Calculated properties

We ran rev-vdW-DF2 on the band of the Si-N stretch of NH2 bonded to Si (mixed with the motion of the slab's own bonds; 5 modes per cell) at the reacting site before the step Mo(CO)6 → Mo(CO)5* + CO on β-Si3N4(0001) with 6.0 NH2 and 6.0 NH per nm² (1.5 nm² cell) (remark: such values missed their lab check in r2SCAN+rVV10) and found that its intensity-weighted ⟨ν̃_harm⟩ is 810 cm⁻¹. We ran r²SCAN on HSE06 geometries on a magnesium-for-gallium substitution paired with a magnesium-for-gallium substitution in monoclinic Ga₂O₃ (charge 0, spin 1, on the Ga site with 4 O at a mean 1.84 Å and the Ga site with 6 O at a mean 2.00 Å, about C1 symmetry, nucleus: Mg with 6 O at 2.01 to 2.13 Å, part of the defect, 2.08 Å from the atom with the most spin) (remark: the isotropic part lacks core polarization) and found that its A_iso(²⁵Mg) is 1.13 MHz and its axial component b of the ²⁵Mg hyperfine tensor (A_∥ = A_iso + 2b) is -0.10 MHz. We ran r2SCAN on the F-43m phase of AlP with Sn-for-Al substitution at 6.25% of the Al positions (doping level 1.5×10²¹ cm⁻³) (periodically repeated neutral dopants, lattice constants fixed at the undoped r2SCAN values) (remark: not checked against measurements) and found that its spin–orbit coupling (SOC) contribution to the Fermi level position above the conduction band bottom for rigid-band filling of the pure host to the same electron density is 0.000 eV. We ran r²SCAN+rVV10//rev-vdW-DF2 on the reaction Si3H8* → SiH3SiHSiH3* + H* on Si-terminated PtSi(011) (axes b < a < c) precovered with 3.8 CH3 per nm² (1.58 nm² surface supercell) (remark: the same calculation in rev-vdW-DF2 missed its lab check on clean surfaces' barriers) and found that its forward activation barrier from the adsorbed reactant is 0.18 eV, its reverse activation energy relative to the separately adsorbed products is 1.80 eV, its transition-state energy referenced to the vapor-phase reactant is -0.37 eV and its E_TS(covered) − E_TS(clean), both relative to the gas phase is 0.06 eV. We ran PBEsol on HSE06 geometries on Hf on La's site next to a vacancy of La in hexagonal La2O3 [P-3m1] (charge -1, spin 1/2, about C1 symmetry, nucleus: La with 8 O at 2.38 to 2.89 Å, 2.79 Å from the atom with the most spin) (remark: this charge is never the stable one; not fully relaxed) and found that its net unpaired spin inside the atomic Voronoi polyhedron is -0.008 electrons. When the band of the antisymmetric Ge-Si stretch of Si bonded to two Cl and two Ge (mixed with the skeletal bend at Si bonded to two Cl and two Ge; one mode per cell) at the reacting site after the step SiCl2(g) → SiCl2* (at neighbouring atoms of two dimers in one row (bare Ge and bare Ge)) on adsorbate-free Si(001)-(2x1) (2.4 nm² supercell) is calculated with rev-vdW-DF2 (remark: the product may have lower forms), the average length of the stretching bonds is 2.482 angstrom. We ran HISS on Mg on Al's site next to interstitial H in wurtzite AlN [P63mc] (net spin 1 μB at charge -1 and 0 μB at charge -2) (remark: one charge is never the lowest (negative U); the pair isn't bound at some charges; such values missed their lab check) and found that its emission FWHM at 0 K for electron capture in charge state -1 is 0.85 eV and its emission linewidth at 0 K for hole capture by the -2 charge state is 0.69 eV. When an ordered monolayer of the carboxylic acid C12H25NO2 (R-COOH → RCOO* + H*, R = 11-aminoundecyl, H* on a surface anion) on clean (001) surface of monoclinic HfO₂ is calculated with optB88-vdW on rev-vdW-DF2 geometries (remark: this kind of calculation missed its lab check; at one density or more, includes a rearrangement of the surface), the packing density with the lower energy per molecule (2.53 vs. 3.79) is 2.53 molecules/nm². We ran LDA on a CuInP2S6-type monolayer of CuBiP2S6 in its polar form (the polar form is taken with its dipole pointing up, in an applied vertical field D/ε0, positive upward, atoms held fixed, steps are vacuum above minus below, without the applied field's own drop) (remark: not checked against measurements) and found that its potential step ΔV under a vertical field of -2 V/nm is -788.6 mV, its potential step ΔV under a vertical field of -1 V/nm is -260.6 mV, its potential step ΔV under a vertical field of -0.4 V/nm is 56.0 mV, its potential step ΔV under a vertical field of 0 V/nm is 267.1 mV, its potential step ΔV under a vertical field of 0.4 V/nm is 478.2 mV and its potential step ΔV under a vertical field of 1 V/nm is 794.9 mV. When an O atom (of a hydroxyl; neighbours Ga at 1.87 Å (which has 4 O), In at 2.17 Å (6 O); H at 1.016 Å; 1.02 Å from the defect) at interstitial H (charge +1; as a hydroxyl; nearest metals Ga at 2.3 Å, In at 2.5 Å, Ga at 2.7 Å, Ga at 2.8 Å and In at 3.1 Å) in amorphous oxide of In and Ga in the atomic ratio 1:2 (smeared by 1 eV, energy axis anchored to the peak position measured for ZnO) is calculated with r²SCAN with a full core hole (remark: such values missed their lab check; a learned potential made the glass), the oxygen K-edge photoabsorption onset (defined by σ reaching 0.25 Mb) is 533.64 eV, the absorption-weighted mean photon energy ⟨E⟩ at the O K edge from 528 to 548 eV is 539.47 eV, the E_peak (O K-edge XAS, peak 1 of 2) is 535.1 eV and the O K-edge XAS peak position (peak 2 of 2) is 539.9 eV. When the gas-phase dissociative electron attachment e⁻ + GaCl(NEt2) → GaCl⁻ + NEt2 is calculated with CCSD(T)//ωB97X-D3(BJ) (remark: not checked against measurements), the 0 K thermochemical threshold energy is 0.72 eV. We ran HISS on a C dangling bond (backed by three Si, a C adatom over a second-layer C) with added F near the interface of SiO2 on the polar faces of 4H-SiC (model 2) (0.4 Å into the amorphous SiO₂ from interface 1, the Si face (0001) of 4H-SiC against SiO₂) (remark: one site in one model; the site was built around H, so may be tight; a lower structure may be missing; not checked against measurements) and found that its passivation energy (negative if exothermic) relative to molecular F₂, for E_F at the 4H-SiC mid-gap is -3.08 eV and its passivation reaction energy (negative if exothermic) from HF, releasing 1/2 H₂, Fermi level at mid-gap of 4H-SiC is -0.04 eV. When the reaction Zr-O + H2S → Zr-SH + H-O of one molecule with one Zr-O bond in ZrO₂ glass (at a typical 2.04 Å bond making Zr–O–Zr angles of 106° and 142°, target Zr bonded to 6 O, leaving O to 3 Zr) is calculated with r²SCAN+rVV10 (remark: a learned potential made the glass; other bonds change too; the attacked bond doesn't fully break), the zero-point energy correction to the transition-state energy relative to the free gas and the empty glass is 0.07 eV and the change in zero-point energy on reaction (from the free molecule and the empty glass) is 0.20 eV. When C2H5 adsorbed on Mo(110) precovered with 5.3 Br per nm² (1.12 nm² cell) is calculated with rev-vdW-DF2 (remark: the layer rearranges into a higher form than its reference, and a lower one may exist), the Bader net charge Q_ads is -0.46 e, the Δφ on adsorption is -0.29 eV and the harmonic ν_max of the adsorbate is 3029 cm⁻¹. We ran r²SCAN molecular dynamics on a struck B lattice atom in BN (h-BN structure, bonded to 3 N, 192-atom cell, 0 K, r2SCAN+rVV10 lattice parameters, PKA direction [-1 0.31 0.69 0.57] in four-index notation, 47° off-bond, 0.8 Å impact parameter on the N atom 4.0 Å ahead) and found that its peak displacement of the struck atom (27.1 eV recoil) is 2.99 angstrom, its peak displacement of the struck atom (29.7 eV recoil) is 3.06 angstrom, its peak displacement of the struck atom (35.7 eV recoil) is 3.19 angstrom, its peak displacement of the struck atom (39.1 eV recoil) is 3.38 angstrom and its peak displacement of the struck atom (42.8 eV recoil) is 4.58 angstrom. We ran HSE06 on r²SCAN geometries on an O atom (bonded to 4 In at 2.16 to 2.40 Å) in amorphous oxide of In and Zn in the atomic ratio 5:1 (undefected host, quenched structure no. 5) (remark: such values missed their lab check; a learned potential made the glass) and found that its nuclear quadrupole coupling constant C_Q of ¹⁷O is 2.95 MHz.